Computed values

Calculations on Cd substituting for Ag (site 1 of 2) in Ba2Ag [P31m] (1 in 9) with DFT-PBEsol yield a substitution energy of -0.13 eV. With DFT-HSE06, we obtain for magnesium-site lithium in ordered Mg0.5Zn1.5SiO4 [Imm2, no. 44] (on 1 of 4 sublattice sites) a substitution energy of 3.53 eV. With PET-MAD-S 1.6 (machine-learned potential), we obtain for germanium-site platinum (site 2 of 3) in Ge4Ir [P3_121, no. 152] (on 1 of 24 sublattice sites) a substitution energy of -0.36 eV. With PET-MAD-S 1.6 (machine-learned potential), we obtain for silver-site copper (next to 10 Ag and 2 Sn) in Ag5Sn [R32, no. 155] (on 1 of 20 sublattice sites) a substitution energy of 0.41 eV. Calculations on aluminum-site phosphorus in orthorhombic perovskite AlO3Sc (on 1 of 8 sublattice sites) with DFT-PBEsol yield a substitution energy of 6.67 eV. Calculations on gallium-site aluminum in Ga3Mg2Ru [R-3m, no. 166] (on 1 of 12 sublattice sites) with optPBE-vdW (remark: doubtful: it includes the strain energy of another functional's geometry) yield a substitution energy of -0.20 eV. Calculations on calcium-site bismuth in ordered Sr0.75Ca0.25F2 [I4/mmm, no. 139] (on 1 of 4 sublattice sites) with N12 (remark: doubtful: it includes the strain energy of another functional's geometry) yield a substitution energy of 7.45 eV. With rVV10, we obtain for tin-site scandium (site 2 of 2) in S2Sn [R-3m, no. 166] (on 1 of 12 sublattice sites) a substitution energy of -2.58 eV.